{"formula": "cubic scandium oxide", "case": "interstitial titanium", "xc": "HSE06 hybrid DFT", "remark": "a lower state may be missing; this method missed its lab check", "maximum stable charge state, q_max [e]": 4, "lowest thermodynamically stable charge state [e]": -1}
{"formula": "α-cristobalite SiO2(101) surface with 4.9 single silanol groups/nm²", "case": "reaction O-Si(OEt)3* + O → O-Si(OEt)2(OCHMe)* + OH (hydrogen abstraction by a radical; following O-H* + Si(OEt)4 → O-Si(OEt)3* + EtOH; the grafted Si is bonded to one O of the surface), cell area 1.63 nm²", "xc": "r2SCAN+rVV10", "remark": "not checked against measurements; no saddle was found", "activation barrier from the start of the path [eV]": 0.00, "overall barrier for reaction and desorption, taken as the largest uphill energy difference from any earlier to any later state [eV]": 0.20}
{"formula": "1T-hafnium disulfide", "sg": "#164", "case": "interstitial platinum", "xc": "r2SCAN+rVV10", "remark": "this charge state isn't settled", "platinum Bader net charge at a total defect charge of +2 [e]": 0.36}
{"formula": "the reaction (CH3)2NNH2* → N(CH3)2* + NH2* on Ir(111) precovered with 1.9 (Cp) per nm²", "case": "1.61 nm² cell", "xc": "harmonic transition-state theory on optB88-vdW//rev-vdW-DF2", "remark": "the same calculation in rev-vdW-DF2 missed its lab check on clean surfaces' barriers; the layer has a lower arrangement that the search missed; may be too fast, as any rise to the separated fragments isn't counted", "base-10 logarithm of the forward reaction rate constant in s⁻¹ at 200 °C": 9.9, "base-10 logarithm of the forward reaction rate constant in s⁻¹ at 300 °C": 10.4, "base-10 logarithm of the forward reaction rate constant in s⁻¹ at 400 °C": 10.7}
{"formula": "an In vacancy near the interface of HfO2 on In-terminated InAs(001)", "case": "1.0 Å into the InAs from interface 2, the lower cation-terminated (001) face of InAs against HfO2, at a site bonded to 2 As + 2 O, Fermi level at the VBM of InAs, against tetragonal In", "xc": "HSE06 hybrid DFT", "remark": "one site in one model; includes a wider rearrangement of the stack; a hybrid's energy for a metal is a doubtful reference; not checked against measurements", "formation energy of the -2 charge state [eV]": 4.48, "formation energy of the -3 charge state [eV]": 5.04}
{"formula": "supported Pt_2 cluster on a single layer of MoSe2", "case": "most stable three-dimensional or standing geometry", "xc": "r2SCAN+rVV10", "shortest Pt-Pt distance in the cluster [angstrom]": 2.36, "min. distance to a surface selenium atom [angstrom]": 2.46, "q_B(cluster) [e]": -0.22, "sum of the Hirshfeld spin moments of the cluster atoms [Bohr magnetons]": 1.6, "binding energy of the cluster to the surface, relative to the free cluster in the same frozen geometry (positive if bound) [eV]": 2.17}
{"formula": "HF-induced Ta–N bond rupture in the oxidized tantalum nitride surface model TaO(OH)2-NHTaO(OH)2 under aqueous conditions", "case": "3 additional explicit H₂O, etchant at 1 mol L⁻¹, path starting with binding of the new group at the metal center", "xc": "LC-ωPBE-D3(BJ)/SMD//B3LYP-D4", "remark": "this method missed its lab check; the metal has fewer neighbors than in many solids, so may react far more easily than its film; the metal may hold too few waters; ωB97M-V's barriers on metals are below measured ones; forms with a further bridge, which can be much lower, were left out", "maximum Gibbs energy rise from the reactants or any minimum to a later transition state at 25 °C [kJ/mol]": 57.8, "log10 of the Eyring rate constant per bond (s⁻¹) at 25 °C and 1 M etchant": 2.7}
{"formula": "interstitial O atom near the interface of an Al2O3 layer on Ge(001)", "case": "0.6 Å into the Ge from interface 2, the lower (001) face of Ge against Al2O3, bonded to 2 Ge at charge 0, bonded to 1 Al + 2 Ge at charge -2", "xc": "HSE06 hybrid DFT", "remark": "one site in one model", "M_tot (spin) for charge state 0 [Bohr magnetons]": 0.00, "shortest interatomic distance from the O atom to a bonded neighbour, Ge, charge state 0 [angstrom]": 1.737, "Q(O) from IAO analysis, charge state 0 [e]": -0.80}
{"formula": "a-In–Ga–Zn–O with cation ratio In:Ga:Zn = 2:1:2", "case": "In atom (bonded to 5 O at 2.06 to 2.23 Å), non-defective cell, melt-quench realization 5", "xc": "LAK on r2SCAN geometries", "remark": "such values missed their lab check, which had only other elements; a learned potential made the glass", "¹¹⁵In NMR quadrupolar coupling parameter C_Q [MHz]": 271}
{"formula": "polar orthorhombic (Pca21) ZrO2 with S on 1.56% of the anion sites", "case": "stress-free, Zr32O63S cell, single domain, axis 1 the long one and 3 along the polarization as counted from fluorite", "xc": "DFT (PBEsol)", "remark": "not checked against measurements", "piezoelectric charge constant d33 [pm/V]": -2.9, "piezoelectric charge constant d31 [pm/V]": -2.1, "piezoelectric charge constant d32 [pm/V]": -3.2, "piezoelectric charge constant d15 [pm/V]": -3.1, "piezoelectric charge constant d24 [pm/V]": 10.0, "clamped-film piezoelectric coefficient d33,f along c [pm/V]": -4.64}
{"formula": "TiSi2 (titanium disilicide)", "sg": "#70", "case": "interstitial argon, Ar replaces Si and the displaced Si goes off-lattice (lowest-energy site), 5 Ti/10 Si neighbours, vs. Ar gas", "xc": "r2SCAN+rVV10 on rescaled r2SCAN geometries", "remark": "not checked against measurements; the small cell strains the interstitial, raising its energy", "heat of solution without zero-point correction [eV]": 8.36, "solution energy including r2SCAN zero-point energy [eV]": 8.40}
{"formula": "interstitial B near the interface of SiO2 on Si3N4", "case": "1.1 Å into the amorphous Si3N4 from interface 2, bonded to 1 N + 2 O at charge +3, bonded to 1 N + 1 O + 1 Si at charge -1", "xc": "r2SCAN meta-GGA", "remark": "one site in one model; includes a wider rearrangement of the stack; not converged with the cell's size; the same calculation in HSE06 missed its lab check", "(+1/-1) charge transition level above the a-Si3N4 VBM [eV]": 1.25}
{"formula": "aqueous-phase [Sc(C6H5O7)(OH)(H2O)3]−", "case": "distorted capped trigonal prismatic, singlet, ligand bound by 1 alcohol OH and 2 carboxyl O, protonated at coordinated alcohol O; ligand, in any protonation state: citrate", "xc": "B3LYP-D4/C-PCM with no outer waters", "shortest Sc–O bond distance to the ligand's carboxyl O [angstrom]": 2.144, "longest bond distance between Sc and a carboxyl O of the ligand [angstrom]": 2.150, "interatomic distance between Sc and the ligand's alcohol OH [angstrom]": 2.231, "r(Sc-OH) [angstrom]": 1.968, "length of the shortest Sc–OH₂ bond [angstrom]": 2.252, "largest Sc–O_w bond distance [angstrom]": 2.354}
{"formula": "adsorbed Al(C2H5)3 on CoAl(110) (mixed Al/Co termination, 17.6 Co/nm² preadsorbed)", "case": "supercell area of 0.91 nm²", "xc": "RPBE//rev-vdW-DF2", "remark": "the same calculation in rev-vdW-DF2 missed its lab check on clean surfaces; may include the slab's own magnetism; an adsorbed state may be short-lived; it may split as it lands", "adsorption energy E_ads (negative = bound) [eV]": -0.14}
{"formula": "Bi3 Sb1 Te6", "sg": "#166", "case": "interstitial silver, ordered alloy, elemental reference states for all atomic chemical potentials", "xc": "r2SCAN+rVV10 with HSE06 band edges", "remark": "a lower state may be missing; not checked against measurements", "formation energy for E_F in the middle of the band gap [eV]": 0.37, "stable charge state q at midgap E_F [e]": 1}
{"formula": "Zn2SnO4 (zinc orthostannate)", "sg": "#91", "case": "boron-for-tin substitution", "xc": "DD-RSH-CAM", "remark": "the host's gap may be too wide; this method missed its lab check", "(2+/0) transition level above the valence band [eV]": 2.00, "(2+/0) transition level below the conduction band [eV]": 2.78, "acceptor ionization energy (0/−) [eV]": 2.60, "(0/−) acceptor level below the conduction band [eV]": 2.18}
{"formula": "GaN (gallium nitride)", "case": "phosphorus-for-nitrogen substitution paired with interstitial lithium, ground-state structure at each charge state q", "xc": "DD-r2SCAN", "remark": "not checked against measurements", "lowest eigenvalue of the elastic dipole tensor in charge state +1, with the Fermi level at the VBM (positive for lattice expansion) [eV]": 23.1, "P_2 (principal elastic dipole components ordered P_1 ≤ P_2 ≤ P_3, positive = expansive), q = +1, E_F = E_VBM [eV]": 24.7, "highest principal component of the elastic dipole tensor, P_max (charge state +1, Fermi level at the valence band maximum, positive for expansion of the host) [eV]": 25.5}
{"formula": "*SiBrCH3 → *SiCH3 + *Br over W(110)", "xc": "RPBE//rev-vdW-DF2", "remark": "no saddle, as the path falls straight to the products", "energy of the highest point on the proposed path relative to the adsorbed reactant [eV]": 0.05}
{"formula": "RhF6(a) → RhF5(a) + F(a) on the Rh(111) surface with a preadsorbed zinc density of 15.9 atoms/nm²", "case": "supercell area of 1.01 nm²", "xc": "rev-vdW-DF2", "remark": "this method missed its lab check on clean surfaces' barriers; further bonds break past the saddle", "E_TS − E(gas-phase reactant) [eV]": -4.98}
{"formula": "ordered Hf0.5Zr0.5O2", "sg": "#7", "case": "lanthanum-for-hafnium substitution paired with a scandium-for-hafnium substitution, polar orthorhombic phase, Hf and Zr in alternate (001) planes, charge -1, spin 1/2, about C1 symmetry, nucleus: Sc with 7 O at 2.06 to 2.31 Å, part of the defect, 2.1 Å from the atom with the most spin", "xc": "HSE06 hybrid DFT", "remark": "transition-metal guests' couplings missed their lab check; this charge is never the stable one", "Fermi contact hyperfine coupling of ⁴⁵Sc [MHz]": -18.5, "anisotropic hyperfine constant b of ⁴⁵Sc (A∥ = a + 2b) [MHz]": 1.07}
{"formula": "the reaction Si(CH3)3* → Si(CH3)2* + CH3* on Pt(111)", "xc": "rev-vdW-DF2", "transition-state Si–C bond length for the bond being broken [angstrom]": 2.04, "TS imaginary mode frequency with a frozen slab (absolute value) [cm^-1]": 107, "q_Bader(ads) at the TS [e]": 0.73, "ZPE correction to the forward barrier [eV]": -0.04}
{"formula": "clean AlN(000-1)-2×2 with Al adatoms", "case": "reaction C3H8(g) → CH(CH3)2* + H* (dissociative adsorption; CH(CH3)2 goes to the Al adatom and H to the N rest atom) at an adatom and the nearest rest atom (bare Al and bare N), 1.00 nm² cell", "xc": "RPBE//r2SCAN+rVV10", "remark": "not checked against measurements", "adsorption energy of the reactant before it reacts (negative values mean binding) [eV]": -0.01, "reaction energy from separated reactants to product [eV]": -1.74}
{"formula": "a-HfO2 with OH coverage of 6.7 nm⁻²", "case": "C atom (in a molecule with no bond to the surface; bonded to 3 H and Si; one of 6 alike) of intact adsorbed SiMe3(NHSiMe3), θ = 0.84 nm⁻²", "xc": "r2SCAN on r2SCAN+rVV10 geometries", "remark": "one small patch, and a learned potential made the glass", "Bader atomic charge q(C) in the electronic ground state [e]": -0.69, "Bader charge on core-ionised C, counting the hole's positive charge [e]": -1.38, "ΔN_Bader of the adsorbate (core-hole state minus ground state, overestimates charge transfer)": 0.07, "peak-to-peak variation of the initial-state carbon 1s shift among like atoms [eV]": 0.11}
{"formula": "gaseous VCl3(NEt2)⁻", "case": "triplet, anion of: trichloro(diethylamido)vanadium", "xc": "ωB97X-D3(BJ)", "charge on the V atom from Hirshfeld population analysis (HPA) [e]": 0.26, "per-atom Cl Hirshfeld charge [e]": -0.34, "q_Hirshfeld(NEt2) [e]": -0.24, "V Hirshfeld spin population": 1.83, "per-atom Cl Hirshfeld spin population": 0.05, "diethylamido ligand spin population (Hirshfeld)": 0.02}
{"formula": "MgO (magnesium oxide)", "case": "mercury-for-magnesium substitution, charge +1, spin 1/2, about D4h symmetry, nucleus: Mg with 6 O at 2.06 to 2.14 Å, 3.03 Å from the atom with the most spin, mean of 4 alike", "xc": "PBEsol on HSE06 geometries", "C_Q(²⁵Mg) [MHz]": 1.73, "Voronoi spin population of the atom [electrons]": -0.002}
{"formula": "CH3CH(CH3)NH2 adsorbed on Al/Cu-terminated η2-CuAl(001) (axes b < c < a)", "xc": "r2SCAN+rVV10//rev-vdW-DF2", "remark": "the same calculation in rev-vdW-DF2 missed its lab check", "adsorption energy E_ads (negative = bound) [eV]": -1.54, "formation energy relative to CH4(g), NH3(g) and H2(g) [eV]": 0.80}
{"formula": "V_O–F complex near the Al2O3/GaN(0001) interface", "case": "1.1 Å inside the a-Al2O3 layer, measured from interface 1 with the Ga-face (0001) of GaN", "xc": "HSE06 hybrid DFT", "remark": "one site in one model; shallow levels aren't counted; includes a wider rearrangement of the stack", "charge state with the lowest formation energy at every Fermi level in the GaN gap [e]": 1}
{"formula": "oxidation by aqueous HO2⁻ of the Si–H bond in silicon modeled as a SiH(SiH3)2–H cluster", "case": "stepwise oxidation mechanism, 4 additional explicit waters, etchant concentration 1 mol/L", "xc": "ωB97M-V/C-PCM//B3LYP-D4", "remark": "this method missed its lab check; the change with temperature is unreliable", "log10 of the Eyring rate constant per bond (s⁻¹) at 80 °C and 1 M etchant": 0.2}
{"formula": "monoclinic zirconia", "case": "selenium-for-oxygen substitution, 3-fold Zr-coordinated O site, mean distance 2.09 Å, total magnetic moment 0 μB for q = +8 and 1 μB for q = +7", "xc": "HISS", "remark": "it has rearranged away from the named sites; one charge is never the lowest (negative U); an unsure charge correction", "mass-weighted structural difference ΔQ = (Σ m_i ΔR_i²)^½ between charge states +8 and +7 [amu^½ Å]": 5.06, "largest atomic displacement between the +8 and +7 charge states [angstrom]": 0.63}
{"formula": "ordered AlSb0.5As0.5", "sg": "#115", "case": "potassium-for-aluminum substitution, chemically ordered alloy", "xc": "HSE06 hybrid DFT", "d_min(K–As), q = -2 [angstrom]": 2.92, "K dopant offset from the lattice site at q = -2 [angstrom]": 0.99}
{"formula": "TiO2(110) (rutile, clean surface)", "case": "surface Ti atom (bonded to 5 O, and to O of the adsorbate; 1.3 Å below the adsorbate-free surface's top heavy atom; one of 2 alike) beside reacted hexafluoroacetylacetone (enol) (split into C5HF6O2 (on Ti) and H (on O)), θ = 0.87 nm⁻²", "xc": "HSE06 ΔSCF on r2SCAN+rVV10 geometries", "remark": "its lab check passed, but had no case like this; other products may be lower; less sure, as electrons probably drifted into a level that the hole pulls down; less sure for a transition metal in a compound", "Ti 2p3/2 chemical shift referenced to the substrate's own Ti 2p3/2 line [eV]": 0.26}
{"formula": "amorphous Ga-Zn oxide (Ga:Zn = 5:1)", "case": "Ga atom (bonded to 4 O at 1.82 to 1.88 Å), defect-free, quenched sample 7", "xc": "r2SCAN with semicore states", "remark": "such values missed their lab check; a learned potential made the glass", "⁷¹Ga quadrupolar coupling constant C_Q [MHz]": 16.0}